Simulation summary

[RPBE] rhodium silicide Rh5Si3 (space group Pbam, #55), (041) facet (remark: on (041), C nearest to Rh, O to Si, at a higher saddle than the lowest, with the bond at 1.29 Å): transition-state energy for splitting CO2 in RPBE = 0.64 eV
[RPBE] ScCd5 intermetallic (space group Cmmm, #65), (010) facet (remark: on (010), C next to Cd, O to Cd and Sc, at a higher saddle than the lowest, with the bond at 1.37 Å): transition-state energy for splitting CO2 in RPBE = 1.40 eV